First-principles data

Task: estimate the optB88-vdW//rev-vdW-DF2 result for breakdown of CC(O)CO already adsorbed on molybdenum (111) into CCO* and CO* (remark: the same calculation in rev-vdW-DF2 missed its lab check).
Answer: barrier height from the adsorbed reactant to the transition state 0.63 eV

Q: What does PBEsol + Boltzmann transport with a constant relaxation time give for Ni$_{2}$Ga [P6$_{3}$/mmc] (r2SCAN-relaxed structure) (remark: the same calculation in r2SCAN missed its lab check on Hall coefficients for a constant mean free path; the lattice has imaginary phonons at 295 K in one or more functionals; a component's sign depends on the scattering that is assumed; so anisotropic that a polycrystal's value can lie far from the mean)?
A: The ordinary Hall coefficient R$_{0}$ at 295 K in a weak field parallel to a (negative for electron-like carriers) is -0.461 ×10⁻¹⁰ m³/C, the initial slope dρ_H/dB of the ordinary Hall resistivity at 295 K for B ∥ c (negative if electron-like) is 1.78 ×10⁻¹⁰ m³/C and the low-field ordinary Hall constant at 295 K, averaged over field directions (positive if hole-like) is 0.287 ×10⁻¹⁰ m³/C.

Task: estimate the binary-encounter-Bethe (BEB) theory on Hartree-Fock orbitals with an ωB97M-V threshold result for gaseous BCl2(OPh) (name: dichloro(phenoxy)borane) (remark: not checked against measurements).
Answer: 10 eV total electron ionisation (EI) cross-section 0.181 Å², 12 eV total electron ionisation (EI) cross-section 0.830 Å², 15 eV total electron ionisation (EI) cross-section 2.52 Å², 20 eV total electron ionisation (EI) cross-section 6.64 Å², 30 eV total electron ionisation (EI) cross-section 13.1 Å² and 50 eV total electron ionisation (EI) cross-section 18.9 Å²

Q: What does rev-vdW-DF2//r2SCAN+rVV10 give for the reaction OH* + BuSH → SBu* + H2O (BuSH = butanethiol) on methylated amorphous SiO$_{2}$ as a model for SiOCH, with 2.8 Si–CH$_{3}$ nm⁻² and 1.4 OH nm⁻² (lateral cell area: 1.45 nm²) (remark: not checked against measurements; one patch of a glass that a learned potential made; the slab may have a lower form)?
A: The energy of the adsorbed products relative to the separated reactants is -0.01 eV, the energy of the separated products relative to the separated reactants is 0.25 eV and the byproduct desorption energy, E$_{des}$ is 0.26 eV.

Task: estimate the harmonic transition-state theory on RPBE//rev-vdW-DF2 result for the reaction CHCHCHC* → CHCHC* + CH* on Pt(111).
Answer: log10(k$_{1}$/s⁻¹), forward step, T = 200 °C -1.6, log10(k$_{1}$/s⁻¹), forward step, T = 300 °C 0.9, log10(k$_{1}$/s⁻¹), forward step, T = 400 °C 2.7 and log10 k$_{b}$ (s⁻¹ per site, unit coverages) at 300 °C 1.1

Task: estimate the HISS result for interstitial Mo in monoclinic HfO2 [P21/c] (net spin 1 μB at charge +3 and 2 μB at charge +2, in a metastable form at charge +2).
Answer: total mass-weighted distortion ΔQ (+3/+2) 4.98 amu^½ Å and largest atomic displacement between the +3 and +2 charge states 0.34 Å

Task: estimate the r2SCAN+rVV10 result for one Ag atom on free-standing monolayer 1H-WS2 with a vacancy of one W and three of its S neighbours (cut from the upper face) (where it lands from below) (remark: this method missed its lab check).
Answer: height relative to the layer mid-plane (negative below) -2.13 Å

Q: What does harmonic transition-state theory on RPBE//rev-vdW-DF2 give for the I-transfer step from adsorbed IrI$_{2}$ to the Ir(111) surface, IrI$_{2}$* → IrI* + I*?
A: The log10(k$_{1}$/s⁻¹), forward step, T = 200 °C is 9.0, the log10(k$_{1}$/s⁻¹), forward step, T = 300 °C is 9.6, the log10(k$_{1}$/s⁻¹), forward step, T = 400 °C is 10.0 and the log10 k$_{b}$ (s⁻¹ per site, unit coverages) at 300 °C is 6.4.

Q: What does detailed balance with unit sticking on rev-vdW-DF2 give for HCl(ads) on W(110) (remark: this method missed its lab check on binding energies)?
A: The common logarithm of the desorption rate coefficient k$_{des}$ in s⁻¹ at 200 °C is 10.9, the common logarithm of the desorption rate coefficient k$_{des}$ in s⁻¹ at 300 °C is 11.4 and the common logarithm of the desorption rate coefficient k$_{des}$ in s⁻¹ at 400 °C is 11.7.

Q: What does LAK on r2SCAN geometries give for an H atom (neighbours In at 1.84 Å (which has 4 O), In at 1.89 Å (5 O); nearest O at 2.56 and 2.75 Å) at an O vacancy holding one H (charge -1; as H on metal; the missing O was bonded to 2 In, 1 Ga and 1 Zn; nearest metals In at 1.8 Å, In at 1.9 Å, In at 2.7 Å, In at 3.3 Å and Ga at 3.6 Å) in amorphous In-Ga-Zn-O (In:Ga:Zn = 5:1:3) (remark: such values missed their lab check, which had only other elements; a learned potential made the glass; it may ionize in a larger cell; metals trap two of the electrons, and in HSE06 such forms are almost never as stable as charge +1)?
A: The electric quadrupole coupling constant C_Q of the ²H nucleus is 0.079 MHz and the asymmetry parameter of the nuclear quadrupole interaction is 0.09.

Q: What does rev-vdW-DF2 give for Al(CH3)3 adsorbed on Al-terminated RuAl(100) precovered with 1.9 tmm per nm² (1.07 nm² cell, tmm: trimethylenemethane)?
A: The shortest bond between an Al atom of the adsorbate and an Al atom of the surface is 2.60 Å, the smallest bond length between Al of the adsorbate and Ru of the surface is 2.68 Å, the smallest bond length between C of the adsorbate and Al of the surface is 2.25 Å and the maximum Al–C bond distance in the adsorbate is 2.14 Å.

Q: What does ωB97M-V without VV10//ωB97X-D3(BJ) give for gaseous Ga(iPr)2 (name: diisopropylgallium) (remark: not checked against measurements)?
A: The isotropic static electronic polarizability is 17.7 Å^3.

Task: estimate the r2SCAN result for MgPd$_{5}$P [P4/mmm] (remark: not checked against measurements).
Answer: ρ₀λ product along a (constant mean free path approximation) 21.7 ×10⁻¹⁶ Ω m², c-axis ρ₀λ figure of merit in the constant-mean-free-path approximation 13.9 ×10⁻¹⁶ Ω m² and product of bulk resistivity and electron mean free path, averaged over current directions, with constant mean free path 18.3 ×10⁻¹⁶ Ω m²

Q: What does scalar-relativistic PBE0 give for the Ru + Sb system (two neutral atoms in free space) (energy: CM frame, scattering: classical, potential: repulsive part, state: lowest found) (remark: not checked against measurements)?
A: The MTCS at 100 eV is 5.34 Å², the MTCS at 300 eV is 3.44 Å², the MTCS at 1000 eV is 1.92 Å² and the MTCS at 3000 eV is 1.05 Å².

Q: What does PBEsol ΔSCF on r2SCAN geometries give for the C-H pair (C$_{N}$–H$_{i}$) in c-boron nitride (charge 0, atom: N with 4 B at 1.55 to 1.58 Å, 1.9 Å from the defect) (remark: such values missed their lab check)?
A: The N 1s binding energy shift with respect to the pristine bulk is 0.08 eV.

Task: estimate the ωB97X-D3(BJ) result for gaseous BCl2(OH2) (name: aquadichloroboron).
Answer: centre-to-ligand B–Cl distance 1.797 Å, distance between the boron and oxygen atoms 1.646 Å, bond angle ∠(Cl–B–Cl) 118 °, smallest Cl–B–O valence angle 104 ° and widest Cl–B–O angle 105 °

Q: What does ωB97M-V//ωB97X-D3(BJ) give for the fragmentation pathway [VCl$_{3}$I]⁺ → VCl$_{3}$ + [I]⁺ (gas phase) (remark: not checked against measurements; unsure, as CCSD(T) disagrees; includes a large, rough spin-orbit shift)?
A: The ΔE$_{diss}$(0 K) is 2.44 eV.

Q: What does rev-vdW-DF2 give for an ordered monolayer of the phosphonic acid C2H7O3P (R-PO(OH)2 → RPO3H* + ½ H2, R = ethyl) on bare TiN(100) (3.74 molecules per nm², 1 per cell) (remark: this kind of calculation missed its lab check)?
A: The ML thickness (top atom of uncoated substrate to top atom of film, leaving out H) is 5.0 Å.

Task: estimate the r2SCAN+rVV10 result for the reaction RuCpEt(CO)2 → Ru(C5H5)Et(CO)* + CO* (RuCpEt(CO)2 = dicarbonyl(cyclopentadienyl)(ethyl)ruthenium) at a full inhibitor layer of acetylacetone (enol) (bound by Hacac → C5H7O2* + ½ H2; 2.5 per nm²) on bare Ru(0001) (1.57 nm² cell) (remark: not checked against measurements; the inhibitors move aside, over an unknown barrier).
Answer: energy of the adsorbed products relative to the separated reactants 0.07 eV

Q: What does PBEsol + Boltzmann transport give for half-Heusler MgPtSb [F-43m] (remark: the same calculation in r2SCAN missed its lab check)?
A: The electron mean free path λ at 295 K, from the ρλ product and the phonon-limited resistivity is 9.70 nm and the current-weighted electron MFP at 295 K is 10.4 nm.

Q: What does r2SCAN give for the C–vacancy complex in copper [Fm-3m] (C in 5-fold Cu coordination)?
A: The lowest of the three local vibrational mode energies of C (host atoms fixed) is 28 meV, the intermediate ħω of the three localized C modes in a rigid host lattice is 75 meV and the energy of the highest of the three local vibrational modes of C in a frozen host lattice is 75 meV.

Q: What does HSE06 on r2SCAN geometries give for Cu_i in amorphous HfAl$_{2}$O$_{5}$ (E$_{F}$ = (E$_{VBM}$ + E$_{CBM}$)/2) (remark: not checked against measurements; a learned potential made the glass)?
A: The preferred charge state is 1 e.

Q: What does r2SCAN give for an O atom (bonded to 2 In and 1 Zn; 2.89 Å from the defect) at interstitial H (charge -1; as H on metal; nearest metals Zn at 1.6 Å, Zn at 1.7 Å, Ga at 3.0 Å, In at 3.1 Å and Zn at 3.1 Å) in low-density amorphous InGaZnO$_{4}$ (5.24 g/cm³) (remark: such values missed their lab check; a learned potential made the glass; usually not the lowest form at this charge; includes a lasting rearrangement of the glass)?
A: The ¹⁷O quadrupolar coupling constant C_Q is 5.15 MHz and the asymmetry parameter of the nuclear quadrupole interaction is 0.57.

Task: estimate the LAK on r2SCAN geometries result for an O atom (bonded to 1 In and 2 Ga; to 2 In and 2 Ga without the defect; 3.99 Å from the defect) at interstitial H (charge +1; as a hydroxyl; nearest metals Ga at 2.5 Å, Ga at 2.7 Å, In at 2.7 Å, In at 2.7 Å and Ga at 2.8 Å) in amorphous oxide of In and Ga in the atomic ratio 1:1 (remark: such values missed their lab check; a learned potential made the glass).
Answer: ¹⁷O quadrupolar coupling constant C_Q 4.85 MHz